Cs6PtSeI2 (space group P21/m) by r2SCAN+rVV10 -> mass that the first step gives off as I 19.2 %
yellow-phase rubidium tin triiodide (space group Pnma) by r2SCAN+rVV10 -> mass that the first step gives off as I 32.5 %
Ca2YI6 (space group P2/m) by r2SCAN+rVV10 -> mass that the first step gives off as I 27.3 %
Rb5Sn2I3 (space group C2) by r2SCAN+rVV10 -> mass that the first step gives off as I 36.4 %